interstitial O in amorphous InGaZnO4 (cooled at 270 K/ps), at a site where it rests at charge 0 as a peroxide ion, with O bonded to Ga at 2.05 Å, and O bonded to Zn at 1.98 Å, In at 2.28 Å, In at 2.29 Å / r2SCAN meta-GGA (remark: a learned potential made the glass; not checked against measurements, and a related check on crystals missed; the RPA puts such levels lower in energy; one site in one model; includes a lasting rearrangement of the glass) / Ec − ε(-2/0) 0.98 eV